DFT results

According to r2SCAN, Na₂BeH₄ (P-3m1) has a density of 1.28 g/cm³, an energy above competing phases of 36 meV/atom and a cohesive energy of 2.46 eV/atom.
At the HSE06 level, Ca₂MnWO₆ (P2₁/c) shows a theoretical band gap of 3.15 eV.
At the r2SCAN with independent particles and G0W0's gap, at long wavelengths level, TiP2S6 (Fdd2) (gap: G0W0, wavelength: 589, thickness: 500) shows a long-wave refractive index by independent particles of 2.36 and a long-wave birefringence by independent particles of 0.274.
At the r2SCAN level, Na₂RuTaO₆ (P2₁/c) shows a largest atomic moment of 1.36 μB, a magnetisation of 0.00 T and a lead of parallel spins over the best other order of -168 meV per magnetic atom.
According to r2SCAN, Zr₃Cd (I4/mmm) has a bulk modulus of 95 GPa.
According to PBE, Fe3Al3O8 (R-3m) has a net moment of 0.00 μB per atom.
Measurements on PbI2 (P-3m1) find a cohesive energy of 2.02 eV per atom (heats of formation). Measurements on PbI2 (hexagonal, P-3m1) find a density of 6160 kg/m³ (298 K). At the PBE level, PbI₂ (P4/mmm) shows a density of 5.48 g/cm³, an energy above competing phases of 147 meV/atom and a cohesive energy of 2.38 eV/atom.
According to r2SCAN+U, Yb₆Ni₃Al₇O₂₄ (R-3c) has a density of 6.92 g/cm³ and an energy above competing phases of 37 meV/atom.
At the r2SCAN level, TaNF (I4/mmm) shows an energy of formation of -2.08 eV per atom.
According to PBE, CsBa2Cl5 (I4/mcm) has a density of 3.41 g/cm³, an energy above competing phases of 36 meV/atom and a cohesive energy of 3.90 eV/atom.
At the HSE06, on the structure from r2SCAN+rVV10, of the electrons alone, at long wavelengths level, Cu3NbS4 (Fmm2) shows a refractive index in HSE06 of 2.596 and a birefringence in HSE06 of 0.389.
According to r2SCAN+rVV10, RbKV₂H₆ (P-6m2) has a volume of 14.9 Å³ per atom.
According to r2SCAN, Ca₂EuSbN (P4/mmm) has a density of 5.15 g/cm³, an energy above competing phases of 21 meV/atom, a cohesive energy of 3.99 eV/atom and a states at Fermi level of 0.39 per eV per atom.
At the HSE06 level, La₃Sb₂Te₄ (Pmmn) shows a theoretical band gap of 0.00 eV.
At the r2SCAN+rVV10 level, HgCdSe₂ (P2₁2₁2₁) shows a density of 7.00 g/cm³, an energy above competing phases of 51 meV/atom and a cohesive energy of 2.31 eV/atom.
At the r2SCAN level, BaIn₂Te₄ (I-42d) shows an energy of formation of -0.89 eV per atom.